First-principles data

When As substituting for Te in Mg2SiTe4 (space group I-42m) (1 in 20) is calculated with DFT-r2SCAN, the substitutional energy is 1.24 eV.
We ran DFT-HSE06 on a (11-20) film of BaPdAs (about 9 Å thick) and found that its electronic DOS in a window of about ±0.2 eV centered on the Fermi energy is 0.363 states/eV per atom.